Formula, Symmetry, Case, Theory, V/N [A^3/atom]
SnGe2Si2, R3m, at 2 GPa, PET-OMat-S (machine-learned potential), 24.0
Bi1 Li6 Sb1, "R3̄m, no. 166", (0001) plane strained biaxially by +1%, PET-OMAD-S+D3(BJ) (machine-learned potential), 16.5
Cl1 P1 Si1, "P1, no. 1", uniaxial strain ε = -1.6% along [001], r²SCAN+D3(BJ), 25.9
InGaPAs, Pmm2, -, PBEsol, 24.1